Computed values

PBEsol (partly with r2SCAN force constants) + T-matrix and Boltzmann transport gives substitutional Li on the Si site in beta-N₄Si₃ (1E20 defects/cc, defect charge -3, free-carrier scattering off) (remark: the same calculation in r2SCAN missed its lab check on dopants that give free carriers; the defect's scattering is probably a little low; this method makes the pure crystal's conductivity far too high) a ⟨τph-def⁻¹⟩ at 2 THz (IFC perturbation only) of 1.5 ns⁻¹, a ⟨τph-def⁻¹⟩ at 3 THz (IFC perturbation only) of 18 ns⁻¹, a ⟨τph-def⁻¹⟩ at 4 THz (IFC perturbation only) of 34 ns⁻¹, a ⟨τph-def⁻¹⟩ at 6 THz (IFC perturbation only) of 250 ns⁻¹, a ⟨τph-def⁻¹⟩ at 8 THz (IFC perturbation only) of 220 ns⁻¹ and a ⟨τph-def⁻¹⟩ at 12 THz (IFC perturbation only) of 170 ns⁻¹.
HSE06 ΔSCF on r2SCAN geometries gives a Hf self-interstitial in monoclinic HfO₂ in P2₁/c (charge +4, atom: Hf with 7 O at 1.96 to 2.36 Å and 1 Hf at 2.67 Å, bonded to the defect's own Hf) (remark: such values missed their lab check, which had only other elements; the frozen core may make Hf's shifts 10 to 20% too large) a ΔBE(Hf 4f) vs. defect-free bulk of 0.98 eV.
LAK on r2SCAN geometries gives a Ga atom (bonded to 6 O at 1.88 to 2.34 Å) in amorphous InGaZnO4 (cooled at 270 K/ps) (defect-free, quenched sample 4) (remark: such values missed their lab check; a learned potential made the glass; the sign means little, as η is near 1) a gallium-71 quadrupolar coupling C_Q of 24.8 MHz.
DFT-r2SCAN predicts that the In–vacancy pair (v_Si–In_Si) in Si (N↑ − N↓ equivalent to 2 μB at q = -1 and 1 μB at q = -2) (remark: it has rearranged away from the named sites; the spin is unsure; one charge would lose its carrier to a band; such barriers missed their lab check, and real ones can be far lower) has a classical barrier for electron capture at charge state -1 (configuration-coordinate diagram) of 0.21 eV and an activation barrier for capture of an electron at charge -1, Marcus model of 0.22 eV.
DFT-r2SCAN predicts that Zn:HfO₂ in the non-polar Pbcn phase, with Zn on 9.38% of cation sites and compensating V_O on 4.69% of O sites (fully relaxed, single Hf₂₉Zn₃O₆₁ SQS) (remark: not checked against measurements) has a smallest of the three pseudocubic lattice parameters of 4.905 Å, a bpc (apc ≤ bpc ≤ cpc) of 5.223 Å and a longest pseudocubic lattice parameter of 5.729 Å.
transition-state theory on PBEsol gives a Ru monomer at a triangular-microfacet B step of Ru(0001) with every third edge atom replaced by Mg (remark: the same calculation in r2SCAN+rVV10 missed its lab check on barriers; the adatom is metastable, as it's lower once it enters or rearranges the surface; functionals disagree on its spin; the added element's arrangement is assumed) a step-down hop rate per path at 25 °C of 0.00013 s⁻¹, a step-down hop rate per path at 100 °C of 0.25 s⁻¹, a step-down hop rate per path at 250 °C of 1400 s⁻¹ and a step-down hop rate per path at 400 °C of 170000 s⁻¹.
transition-state theory on optB88-vdW//r2SCAN+rVV10 predicts that MoCl5 adsorbed on a full inhibitor layer of butanoic acid (bound by nPrCOOH + OH* → C4H7O2* + H2O; 4.5 per nm²) on a-Al₂O₃ (7.2 OH/nm²) (1.11 nm² surface unit cell, gas-phase pressure of 10 Pa) (remark: not checked against measurements; one patch of a glass that a learned potential made; the slab has a lower form; with estimated vibrations) has a base-10 logarithm of the equilibrium fractional coverage of the intact adsorbate at 400 °C, without reactions of -7.9.
DFT-r2SCAN predicts that vacancy-mediated migration of Pt in NZr in Fm3̄m (substituting for N, as a complex with a vacant N site) (remark: not checked against measurements; activation energies built on it missed their lab check) has an Em (3D) of 3.42 eV and a highest transition-state energy among the impurity hops, referenced to the ground-state impurity–vacancy complex of 2.97 eV.
ωB97M-V/C-PCM//B3LYP-D4 predicts that HF₂⁻-induced Si–Si bond breaking in SiH(OSiH₃)₂–SiH₃ in water (cluster model for native silicon oxide) (3 added explicit waters, c(etchant) = 1 mol/L, along the associative path) (remark: this method missed its lab check; rough, as its top isn't a saddle) has a Gibbs free energy barrier at 25 °C (largest rise from the reactants or any preceding minimum) of 62.3 kJ/mol and a base-10 logarithm of the per-bond Eyring rate in s⁻¹ at 25 °C and an etchant concentration of 1 mol L⁻¹ of 1.9.
DFT (LDA) predicts that polar orthorhombic (Pca21) Hf₀.₅Zr₀.₅O₂ with Ti on 12.5% of the cation sites (unstressed, a single quasi-random Hf₁₄Zr₁₄Ti₄O₆₄ supercell, uniform P reversal in which polar and spacer layers trade places) (remark: not checked against measurements; another path to the same state is lower) has a switching barrier Eb of 103.5 meV per formula unit.
DFT-r2SCAN predicts that an In atom (bonded to 6 O; 2.66 Å from the defect) at an O vacancy holding two H (charge +2; as one H on metal and a hydroxyl; the missing O was bonded to 1 In and 2 Ga; nearest metals In at 1.8 Å, Ga at 1.8 Å, Ga at 2.7 Å, Ga at 2.9 Å and Ga at 3.5 Å) in amorphous ternary oxide containing indium and gallium in a mole ratio of 3 to 1 (remark: not checked against measurements; a learned potential made the glass; without the cell's charged background, about 0.2 eV higher per unit of positive charge; with the core hole its sign may differ) has an initial-state In 1s binding energy relative to the average for indium in the defect-free film of -0.10 eV and an initial-state ΔBE(In 1s) vs. the same atom without the defect of -0.16 eV.
ωB97M-V//ωB97X-D3(BJ) predicts that the gas-phase ion-pair formation e⁻ + SnCl4(NHMe2) → SnCl3(NHMe2)⁺ + Cl⁻ + e⁻ (remark: not checked against measurements) has an Eth (thermochemical, 0 K) of 6.48 eV.
HSE06 on r2SCAN+rVV10 geometries predicts that an M-phase (P21/c) ZrO₂ (010) film with 6 layers of metal ions and vacuum on both sides (surface loading of 2 HF for every 27 Å² of each face) (remark: not checked against measurements) has a surface energy σ (mean of both faces, relative to the crystal and free HF at 0 K) of -0.83 J m⁻², an energy measured from the monoclinic (P21/c) bulk and a reservoir of free HF at 0 K of -230.3 meV per cation and an E_ads per HF on the clean slab (negative if exothermic) of -1.775 eV.
rev-vdW-DF2//r2SCAN+rVV10 gives the etch step (*O)SiF3 + HF(g) + H2O(g) → *OH + H2O(g) + SiF4(g) (HF breaking the last Si-O back bond, with H2O as the proton's relay; once the site has reacted with 2 HF) on amorphous SiO₂ terminated with free OH groups at 1.4 per nm² (initial d(Si-F) = 1.56, 1.57, 1.58 Å and d(Si-O) = 1.59 Å at the reacting Si, 1.59 Å bond broken, cell area 1.45 nm²) (remark: not checked against measurements; one patch of a glass that a learned potential made; one site of one small amorphous model; the surface is metastable, as it has a lower form) an E(separated products) − E(separated reactants) of -0.06 eV, an energy of the separated products relative to the separated reactants for the best site found of -0.15 eV, an energy of the adsorbed products relative to the separated reactants of -1.03 eV and a product desorption energy (total for both gas molecules) of 0.96 eV.
LAK on r2SCAN geometries predicts that an In atom (bonded to 5 O at 2.06 to 2.23 Å) in amorphous In-Ga-Zn oxide (In:Ga:Zn = 2:1:1) (defect-free, quenched sample 7) (remark: such values missed their lab check, which had only other elements; a learned potential made the glass) has a ¹¹⁵In quadrupole coupling C_Q (eQV_zz/h) of 152 MHz.
HISS + one-dimensional multiphonon theory with HSE06 coupling gives a H–vacancy defect pair (Hᵢ–v_N) in GaN (N↑ − N↓ equivalent to 1 μB at q = +1 and 0 μB at q = 0) (remark: one charge is never the lowest (negative U); near or past the s-wave limit, so it only shows fast capture; such values missed their lab check badly, and real capture can be far faster) a direct multiphonon-emission cross section for conduction-band electron capture at 300 K, q = +1 of 3.9e-13 cm².